Computed values

According to PBEsol, zinc metasilicate (ZnSiO3) [Cmcm] has a total (electronic + ionic) dielectric constant of 20.6. At the r2SCAN level, SrCa3Po4 [Pm-3m] (+1.5% biaxial strain in the (110) plane, other dimensions held) shows a threshold energy for strong absorption (10 per micrometer) of 2.846 eV, a reflectance at 589 nm of 24.41 %, a n at 589 nm of 2.953, an extinction coefficient at 589 nm of 0.006, a n at 193 nm of 1.169 and an extinction coefficient at 193 nm of 2.274. According to HSE12s, Fe7Pt [I4/mmm] has a magnetic moment per atom of 2.74 μ_B/atom. According to PBEsol, Co2AgS4 [Fd-3m] (at 5 GPa) has a mean density of states in a window of roughly ±0.4 eV centred on EF of 0.483 states/eV per atom. According to B3PW91, hexagonal lanthanum oxysulfide has a calculated direct band gap of 4.927 eV. At the LDA level, Pd6SbTe2 [I4mm] (remark: doubtful: it includes the strain energy of another functional's geometry) shows an enthalpy of formation of -0.35 eV per atom. At the r2SCAN level, CoIrAl2 [I4/mmm] (on the lattice of CoNiAl2) shows a reflectance at 589 nm of 50.64 %, a n at 589 nm of 2.970, an extinction coefficient at 589 nm of 2.882, a n at 193 nm of 2.461 and an extinction coefficient at 193 nm of 1.291. According to HSE06, MgHf2N [R-3m] (started as R-3m) has a calculated energy gap of 0.00 eV. At the PET-MAD-S 1.6 (machine-learned potential) level, Sc2SnN [P6_3/mmc] (remark: without LO-TO splitting) shows a top zone-centre optical mode of 463 cm⁻¹. At the SevenNet-0 (machine-learned potential) level, FeSc2Si2 [Immm] (remark: without LO-TO splitting) shows a top zone-centre optical mode of 405 cm⁻¹. According to AM05, davemaoite (calcium metasilicate) [Pm-3m] (-0.75% biaxial strain in the (001) plane) has a harmonic mean of the directional hole effective masses of 0.875 m₀, a strain energy of 1.350 meV/atom and an average in-plane normal stress (+ tensile, − compressive) of -3.083 GPa. At the HLE17 level, 1T-hafnium diselenide [P-3m1] (+3% uniaxial strain along [1-100]) shows an average electron effective mass of 0.56 m₀. According to PBEsol, Co3Ni3In2 [R3m] has a volume per atom of 12.6 Å³/atom. According to PBEsol, cadmium sulfide (CdS) [R3m] (+3% uniaxial strain along [1-100], other dimensions held) has a calculated direct band gap of 0.971 eV. When unstrained CdS (P63mc) is measured, the band gap is 2.42 eV (bulk). According to HSE06, VSn2O6 [P4_2/mnm] (remark: not the ground state) has a magnetic moment per atom of 0.11 μ_B/atom. At the SevenNet-0 (machine-learned potential) level, FeCo2Ga [Fm-3m] shows a B0 of 172 GPa.